First-principles data

| crystal | space group | case | theory | remark | result |
|---|---|---|---|---|---|
| silicon (100)-(2×1) surface whose dimers each carry one NH<sub>2</sub> and one H, with NH<sub>2</sub> always on the same side of the row | - | etch step (*Si)2(*SiH)Si(NH2) + HCl(g) → (*Si)2(*SiH)SiCl + NH3(g) (HCl replacing NH2), simulation box with 1.18 nm² in-plane area | HSE06-D3(BJ)//r2SCAN+rVV10 | its k-points omit Γ, so the gap may be too wide | calculated electronic band gap of the thin slab prior to the step, with surface states included 1.96 eV; position of the slab's highest filled level prior to reaction, with the vacuum level set to zero -4.84 eV; lowest unoccupied level of the slab relative to the vacuum level before reaction -2.87 eV; calculated band gap E<sub>g</sub> of the thin slab after reaction (surface states included, any gas-phase product removed) 2.00 eV; vacuum-aligned highest occupied level of the product slab, free of gaseous products -5.12 eV; slab LUMO energy vs. vacuum after reaction, with any gas-phase product removed -3.12 eV |
| cyclo-C(CHC)CHCHCHCHCH adsorbed on Ru(0001) | - | - | rev-vdW-DF2 | this method missed its lab check | formation energy referenced to gas-phase CH<sub>4</sub> and H<sub>2</sub> 5.90 eV |
| gas-phase ion-pair formation e⁻ + MoCpMe → MoCp⁺ + CH3⁻ + e⁻ | - | - | CCSD(T)//ωB97X-D3(BJ) | not checked against measurements; some of this molecule's thresholds have a large triples correction | thermochemical onset at 0 K 8.86 eV |
| OH-terminated amorphous Al<sub>2</sub>O<sub>3</sub> (7.2 OH nm⁻²) | - | surface Al atom (bonded to 4 O, and to O of the adsorbate; 3.2 Å below the adsorbate-free surface's top heavy atom; one of 2 alike) beside reacted MeCHO (bonded to the surface, from which H2O came loose), coverage 0.90 × 10¹⁴ cm⁻² | PBEsol ΔSCF on r2SCAN+rVV10 geometries | one small patch, and a learned potential made the glass; the surface is metastable, as it has a lower form; other products may be lower | Al 2p3/2 binding energy shift relative to the substrate peak 0.53 eV |
| one added water molecule (whole or as two hydroxyls) in amorphous In-Ga-Zn oxide (In:Ga:Zn = 1:3:6) | - | mean over sites beside voids, Fermi level at the conduction band minimum, against water vapour | hybrid DFT (HSE06) | a learned potential made the glass; not checked against measurements, and a related check on crystals missed; without dispersion | formation energy (charge 0, as two hydroxyls) -0.99 eV; formation energy (charge 0, as a whole molecule) -0.55 eV |
| amorphous InGaZnO4 (cooled at 270 K/ps) | - | O atom (bonded to 2 In and 1 Zn; 2.13 Å from the defect) at an O vacancy (charge +2; the missing O was bonded to 1 In and 3 Zn; nearest metals Zn at 1.9 Å, Zn at 2.1 Å, In at 2.6 Å, Zn at 2.9 Å and Ga at 3.3 Å) | LAK on r2SCAN geometries | such values missed their lab check; a learned potential made the glass; includes a lasting rearrangement of the glass | oxygen-17 quadrupolar coupling C_Q 5.33 MHz |
| B at the Σ5 symmetric tilt grain boundary with [001] tilt axis and (310) GB plane in bcc Mo | - | preferred interstitial site, areal solute density 1/0.78 nm⁻² | DFT (r2SCAN) | this method missed its lab check | segregation energy relative to an interstitial site in bulk Mo (negative = favorable segregation) -3.37 eV |
| zinc-blende AlAs | F-43m | Sb on As's site, neutral, 1e20 defects/cm³ | PBEsol (partly with r2SCAN force constants) + T-matrix and Boltzmann transport | the same calculation in r2SCAN missed its lab check | avg. phonon-defect scattering rate (ΔM only, f = 0.5 THz) 0.0080 ns⁻¹; avg. phonon-defect scattering rate (ΔM only, f = 1 THz) 0.17 ns⁻¹; avg. phonon-defect scattering rate (ΔM only, f = 1.5 THz) 1.5 ns⁻¹; avg. phonon-defect scattering rate (ΔM only, f = 2 THz) 14 ns⁻¹; avg. phonon-defect scattering rate (ΔM only, f = 3 THz) 16 ns⁻¹; avg. phonon-defect scattering rate (ΔM only, f = 4 THz) 14 ns⁻¹ |